At the r2SCAN+rVV10 with independent particles and HSE06's gap, at long wavelengths level, Hg2TaOF4 in P-1 shows a static birefringence Δn (IPA) of 1.072 and a n(0) (IPA) of 2.32.
According to r2SCAN with independent particles and HSE06's gap, at long wavelengths, monoclinic Cs3Hg6Sn4F23 in C2/m, no. 12 has a static birefringence Δn (IPA) of 0.372 and a n(0) (IPA) of 1.76.
At the r2SCAN with independent particles and HSE06's gap, at long wavelengths level, delafossite CuScO2 in R-3m, no. 166 shows a static birefringence Δn (IPA) of 0.158 and a n(0) (IPA) of 2.19.
According to r2SCAN with independent particles and HSE06's gap, at long wavelengths, gamma-SnF2 has a static birefringence Δn (IPA) of 0.028 and a n(0) (IPA) of 1.80.
According to r2SCAN+rVV10 with independent particles and G0W0's gap, at long wavelengths, InGeTe3 in P-31m has a static birefringence Δn (IPA) of 0.357 and a n(0) (IPA) of 3.39.
According to r2SCAN+rVV10 with independent particles and HSE06's gap, at long wavelengths, rhombohedral In2ZrBr3Cl3 in R3, no. 146 has a static birefringence Δn (IPA) of 0.063 and a n(0) (IPA) of 2.17.
At the r2SCAN+rVV10 with independent particles and HSE06's gap, at long wavelengths level, HgTeO4 in P2/c shows a static birefringence Δn (IPA) of 0.130 and a n(0) (IPA) of 2.06.
According to r2SCAN+rVV10 with independent particles and HSE06's gap, at long wavelengths, AuSiP in R3m has a static birefringence Δn (IPA) of 0.076 and a n(0) (IPA) of 3.46.
At the r2SCAN+rVV10 with independent particles and HSE06's gap, at long wavelengths level, tetragonal TeBr2Cl2 in I-42m, no. 121 shows a static birefringence Δn (IPA) of 0.121 and a n(0) (IPA) of 2.21.
According to r2SCAN with independent particles and r2SCAN's gap, at long wavelengths, 1T-ZrSe2 has a static birefringence Δn (IPA) of 0.662 and a n(0) (IPA) of 3.28.
According to r2SCAN+rVV10 with independent particles and HSE06's gap, at long wavelengths, rhombohedral Ge2SbTe3Cl in R3m, no. 160 has a static birefringence Δn (IPA) of 0.631 and a n(0) (IPA) of 5.06.
At the r2SCAN with independent particles and HSE06's gap, at long wavelengths level, orthorhombic NbO2F in Imma, no. 74 shows a static birefringence Δn (IPA) of 0.660 and a n(0) (IPA) of 2.13.
According to r2SCAN with independent particles and HSE06's gap, at long wavelengths, triclinic Hg2Mo2O7 in P-1, no. 2 has a static birefringence Δn (IPA) of 0.421 and a n(0) (IPA) of 2.39.
At the r2SCAN with independent particles and HSE06's gap, at long wavelengths level, rhombohedral InBO2 in R-3m, no. 166 shows a static birefringence Δn (IPA) of 1.837 and a n(0) (IPA) of 2.53.
According to r2SCAN with independent particles and HSE06's gap, at long wavelengths, cubic Cd2Al3O6 in I-43m, no. 217 has a static birefringence Δn (IPA) of 0.000 and a n(0) (IPA) of 1.86.
At the r2SCAN+rVV10 with independent particles and HSE06's gap, at long wavelengths level, monoclinic SnC2O4 in C2/c, no. 15 shows a static birefringence Δn (IPA) of 0.134 and a n(0) (IPA) of 1.86.